Relaxed structures from a DFT study of these cases:
- dimethylbis(methylcyclopentadienyl)hafnium adsorbed on a full inhibitor layer of (dimethylamino)trimethylsilane (bound by SiMe3(NMe2) → SiC5H14N* + ½ H2; 1.9 per nm²) on bare Ru(0001)
- the reaction [C5H14NSi]* + Hf(MeCp)2Me2 → Me* + [C5H14NSi]Hf(MeCp)2Me* (Hf(MeCp)2Me2 = dimethylbis(methylcyclopentadienyl)hafnium) at a full inhibitor layer of (dimethylamino)trimethylsilane (bound by SiMe3(NMe2) → SiC5H14N* + ½ H2; 1.9 per nm²) on bare Ru(0001)
- the reaction Hf(MeCp)2Me2 → C14H19Hf* + H* (by C-H scission; Hf(MeCp)2Me2 = dimethylbis(methylcyclopentadienyl)hafnium) at a full inhibitor layer of (dimethylamino)trimethylsilane (bound by SiMe3(NMe2) → SiC5H14N* + ½ H2; 1.9 per nm²) on bare Ru(0001)
- dimethylbis(methylcyclopentadienyl)hafnium adsorbed on a full inhibitor layer of (dimethylamino)trimethylsilane (bound by SiMe3(NMe2) → SiC5H14N* + ½ H2; 1.9 per nm²), less one molecule per cell, on bare Ru(0001)
- the reaction Hf(MeCp)2Me2 → C14H19Hf* + H* (by C-H scission; Hf(MeCp)2Me2 = dimethylbis(methylcyclopentadienyl)hafnium) at a full inhibitor layer of (dimethylamino)trimethylsilane (bound by SiMe3(NMe2) → SiC5H14N* + ½ H2; 1.9 per nm²), less one molecule per cell, on bare Ru(0001)
- the reaction [C5H14NSi]* + Hf(MeCp)2Me2 → Me* + [C5H14NSi]Hf(MeCp)2Me* (Hf(MeCp)2Me2 = dimethylbis(methylcyclopentadienyl)hafnium) at a full inhibitor layer of (dimethylamino)trimethylsilane (bound by SiMe3(NMe2) → SiC5H14N* + ½ H2; 1.9 per nm²), less one molecule per cell, on bare Ru(0001)

They can include metastable forms and reference structures, such as a clean host or a free molecule. Learned potentials proposed many of the starting structures, and made any amorphous part.

A slab (C10H28N2Ru100Si2), relaxed in r2SCAN+rVV10 with the first 50 atoms held:
142
Lattice="13.485 0 0 -6.7425 11.6784 0 0 0 25" pbc="T T F"
Ru 0 1.557 6
Ru 2.697 1.557 6
Ru 5.394 1.557 6
Ru 8.091 1.557 6
Ru 10.788 1.557 6
Ru -1.349 3.893 6
Ru 1.348 3.893 6
Ru 4.045 3.893 6
Ru 6.742 3.893 6
Ru 9.439 3.893 6
Ru -2.697 6.229 6
Ru 0 6.229 6
Ru 2.697 6.229 6
Ru 5.394 6.229 6
Ru 8.091 6.229 6
Ru -4.046 8.564 6
Ru -1.349 8.564 6
Ru 1.348 8.564 6
Ru 4.045 8.564 6
Ru 6.742 8.564 6
Ru -5.394 10.9 6
Ru -2.697 10.9 6
Ru 0 10.9 6
Ru 2.697 10.9 6
Ru 5.394 10.9 6
Ru 1.348 0.779 8.126
Ru 4.045 0.779 8.126
Ru 6.742 0.779 8.126
Ru 9.439 0.779 8.126
Ru 12.136 0.779 8.126
Ru 0 3.114 8.126
Ru 2.697 3.114 8.126
Ru 5.394 3.114 8.126
Ru 8.091 3.114 8.126
Ru 10.788 3.114 8.126
Ru -1.349 5.45 8.126
Ru 1.348 5.45 8.126
Ru 4.045 5.45 8.126
Ru 6.742 5.45 8.126
Ru 9.439 5.45 8.126
Ru -2.697 7.786 8.126
Ru 0 7.786 8.126
Ru 2.697 7.786 8.126
Ru 5.394 7.786 8.126
Ru 8.091 7.786 8.126
Ru -4.046 10.121 8.126
Ru -1.349 10.121 8.126
Ru 1.348 10.121 8.126
Ru 4.045 10.121 8.126
Ru 6.742 10.121 8.126
Ru 5.397 1.571 10.244
Ru 8.098 1.561 10.243
Ru 6.742 3.896 10.248
Ru -1.345 8.557 10.224
Ru 4.043 8.566 10.244
Ru -5.394 10.917 10.228
Ru 0.002 1.556 10.253
Ru 2.687 1.563 10.256
Ru 10.782 1.561 10.253
Ru -1.351 3.895 10.25
Ru 1.352 3.897 10.256
Ru 4.044 3.893 10.258
Ru 9.439 3.898 10.259
Ru -2.697 6.229 10.258
Ru 0.001 6.228 10.251
Ru 2.694 6.226 10.257
Ru 5.394 6.231 10.254
Ru 8.089 6.232 10.252
Ru -4.043 8.564 10.252
Ru 1.342 8.567 10.261
Ru 6.739 8.566 10.255
Ru -2.695 10.886 10.256
Ru 0.009 10.887 10.251
Ru 2.688 10.894 10.26
Ru 5.391 10.896 10.266
Ru 4.068 0.786 12.296
Ru 6.727 0.798 12.298
Ru 9.452 0.803 12.292
Ru 12.087 0.782 12.303
Ru 0.007 3.124 12.316
Ru 2.7 3.122 12.305
Ru 8.1 3.127 12.299
Ru 10.76 3.13 12.297
Ru 5.383 3.155 12.301
Ru 4.048 5.446 12.307
Ru -1.356 5.461 12.3
Ru 1.351 5.457 12.302
Ru 6.741 5.45 12.307
Ru 9.443 5.463 12.309
Ru 8.094 7.749 12.297
Ru -2.694 7.781 12.296
Ru -0.018 7.758 12.293
Ru 2.712 7.766 12.296
Ru 5.389 7.782 12.304
Ru -4.066 10.114 12.326
Ru 4.056 10.104 12.289
Ru 6.741 10.124 12.336
Ru -1.338 10.164 12.325
Ru 1.35 0.769 12.367
Ru 1.37 10.088 12.405
C -5.389 11.068 14.016
C -1.161 11.507 14.024
H 6.353 0.682 14.177
H -4.478 10.387 14.23
H 7.206 10.359 14.225
H -0.271 2.934 14.329
H 4.658 0.285 14.442
H 11.842 0.835 14.489
N 1.315 10.064 14.717
H -1.116 7.93 14.833
H 3.215 10.961 14.813
H 8.616 0.438 14.871
H 1.24 7.946 14.919
H 2.868 8.642 14.907
H 3.122 2.033 15.201
C 2.211 11.133 15.214
C 1.84 8.789 15.261
Si -0.408 10.318 15.261
C 0.002 2.792 15.423
C 12.12 0.852 15.582
H 0.99 3.222 15.567
C -1.278 8.703 15.588
H -2.357 8.893 15.602
Si 1.316 0.353 15.664
N -0.062 1.414 15.793
H 5.321 11.5 15.937
C 2.834 1.368 16.019
H -0.75 3.386 15.954
H 11.34 1.449 16.067
H 3.684 0.722 16.246
H 2.262 11.131 16.31
H 1.852 8.808 16.36
H -0.991 8.308 16.568
H 6.756 0.531 16.871
H 2.649 1.974 16.912
H 6.992 10.105 16.86
C -0.342 11.18 16.93
H -4.744 10.049 16.968
C -5.604 10.724 16.992
H -1.351 11.201 17.353
H 0.286 10.64 17.645
H -5.65 11.178 17.985

A slab (C29H62HfN3Ru100Si3), relaxed in r2SCAN+rVV10 with the first 50 atoms held:
198
Lattice="13.485 0 0 -6.7425 11.6784 0 0 0 30" pbc="T T F"
Ru 0 1.557 6
Ru 2.697 1.557 6
Ru 5.394 1.557 6
Ru 8.091 1.557 6
Ru 10.788 1.557 6
Ru -1.349 3.893 6
Ru 1.348 3.893 6
Ru 4.045 3.893 6
Ru 6.742 3.893 6
Ru 9.439 3.893 6
Ru -2.697 6.229 6
Ru 0 6.229 6
Ru 2.697 6.229 6
Ru 5.394 6.229 6
Ru 8.091 6.229 6
Ru -4.046 8.564 6
Ru -1.349 8.564 6
Ru 1.348 8.564 6
Ru 4.045 8.564 6
Ru 6.742 8.564 6
Ru -5.394 10.9 6
Ru -2.697 10.9 6
Ru 0 10.9 6
Ru 2.697 10.9 6
Ru 5.394 10.9 6
Ru 1.348 0.779 8.126
Ru 4.045 0.779 8.126
Ru 6.742 0.779 8.126
Ru 9.439 0.779 8.126
Ru 12.136 0.779 8.126
Ru 0 3.114 8.126
Ru 2.697 3.114 8.126
Ru 5.394 3.114 8.126
Ru 8.091 3.114 8.126
Ru 10.788 3.114 8.126
Ru -1.349 5.45 8.126
Ru 1.348 5.45 8.126
Ru 4.045 5.45 8.126
Ru 6.742 5.45 8.126
Ru 9.439 5.45 8.126
Ru -2.697 7.786 8.126
Ru 0 7.786 8.126
Ru 2.697 7.786 8.126
Ru 5.394 7.786 8.126
Ru 8.091 7.786 8.126
Ru -4.046 10.121 8.126
Ru -1.349 10.121 8.126
Ru 1.348 10.121 8.126
Ru 4.045 10.121 8.126
Ru 6.742 10.121 8.126
Ru 2.693 1.566 10.24
Ru 5.397 1.569 10.245
Ru 8.096 1.558 10.249
Ru 10.782 1.561 10.249
Ru 9.441 3.889 10.25
Ru -2.686 6.22 10.246
Ru -1.338 8.561 10.24
Ru 4.045 8.566 10.249
Ru 6.734 8.558 10.24
Ru 5.384 10.894 10.244
Ru 0.008 1.568 10.25
Ru -1.338 3.887 10.256
Ru 1.347 3.885 10.263
Ru 4.045 3.892 10.25
Ru 6.741 3.903 10.253
Ru -0.001 6.228 10.251
Ru 2.697 6.226 10.258
Ru 5.402 6.231 10.261
Ru 8.078 6.23 10.251
Ru -4.058 8.57 10.253
Ru 1.342 8.568 10.261
Ru -5.382 10.907 10.253
Ru -2.697 10.886 10.253
Ru 0.006 10.888 10.251
Ru 2.688 10.894 10.255
Ru 12.125 0.746 12.292
Ru 1.306 0.756 12.338
Ru 4.037 0.771 12.301
Ru 6.724 0.802 12.296
Ru 9.448 0.805 12.292
Ru 2.72 3.119 12.296
Ru 5.359 3.13 12.285
Ru 8.113 3.092 12.292
Ru 10.762 3.107 12.292
Ru 4.026 5.444 12.297
Ru -1.315 5.465 12.29
Ru 1.355 5.47 12.297
Ru 9.473 5.458 12.296
Ru -2.693 7.798 12.298
Ru -0.004 7.759 12.296
Ru 2.714 7.767 12.294
Ru 5.373 7.804 12.294
Ru 8.138 7.76 12.338
Ru -4.044 10.119 12.3
Ru 4.046 10.085 12.286
Ru 6.756 10.117 12.303
Ru -1.347 10.171 12.338
Ru 0.007 3.142 12.413
Ru 6.714 5.437 12.405
Ru 1.376 10.095 12.409
C 0.026 0.204 14.015
C 9.215 6.924 14.039
C -1.164 11.54 14.03
H 12.371 0.435 14.138
H 6.354 0.727 14.151
H 9.586 5.824 14.156
H 6.83 10.853 14.442
H 4.662 0.323 14.46
H -3.422 7.491 14.476
N 6.761 5.431 14.712
N 1.326 10.113 14.748
N 0.013 3.072 14.757
H 6.585 3.332 14.802
H 8.257 3.918 14.836
H 3.249 10.973 14.845
H 8.67 0.473 14.872
H 11.423 2.608 14.87
H -1.672 4.335 14.864
H 4.96 6.541 14.933
H 6.129 8.604 14.937
H 2.844 8.653 14.92
H 1.911 4.007 14.973
H 4.766 4.783 14.952
H 0.528 5.106 14.955
H -1.151 8.028 14.971
H 1.199 8.005 14.978
H 3.036 1.969 15.066
C -1.356 3.357 15.245
C 7.241 4.116 15.196
C 2.244 11.167 15.235
Si 0.586 1.428 15.301
C 0.882 4.131 15.313
C 5.407 5.61 15.283
Si 7.834 6.785 15.282
C 1.829 8.837 15.296
Si -0.389 10.411 15.29
C 6.838 8.302 15.713
C -1.296 8.832 15.698
H -2.364 9.08 15.691
H 2.722 0.384 15.766
C 2.393 1.429 15.765
H 7.54 9.131 15.857
H -1.391 3.373 16.343
H 7.227 4.068 16.293
H 2.285 11.18 16.333
H 0.85 4.126 16.414
H 5.444 5.605 16.379
H 1.872 8.88 16.395
H 2.218 6.318 16.59
H 6.298 8.143 16.653
H -1.044 8.477 16.701
H 6.853 0.666 16.826
H 12.093 0.869 16.75
H 2.527 1.822 16.777
H 9.312 5.436 16.815
C -0.316 0.99 16.893
C 8.601 6.259 16.921
C -0.317 11.344 16.923
H 0.077 0.03 17.244
H 9.145 7.116 17.329
H -1.342 11.459 17.29
H 3.035 3.897 17.409
H -0.837 5.833 17.4
C 2.948 6.119 17.362
H -0.154 1.715 17.696
H 7.849 5.967 17.661
H 0.24 10.806 17.697
C 3.388 4.844 17.782
H 0.719 8.042 17.915
H 3.581 8.162 18.007
C 3.675 7.089 18.102
C -1.204 5.884 18.428
H -2.176 6.385 18.399
H 0.721 3.657 18.617
H -1.37 4.866 18.783
C 4.364 5.029 18.785
C 0.596 7.681 18.925
C 4.558 6.42 18.981
H 4.867 4.245 19.333
C -0.26 6.627 19.315
H 6.493 7.241 19.364
C 1.237 3.841 19.566
H 2.017 3.075 19.651
Hf 2.152 5.89 19.692
C 5.552 7.06 19.892
C 1.274 8.168 20.072
H 1.992 8.974 20.095
H 5.196 8.023 20.261
H 0.508 3.664 20.363
C -0.102 6.463 20.714
H 5.77 6.426 20.752
C 0.826 7.417 21.183
H -0.601 5.716 21.314
H 3.929 4.847 21.641
C 3.147 5.612 21.681
H 3.604 6.517 22.094
H 1.159 7.531 22.202
H 2.399 5.279 22.41
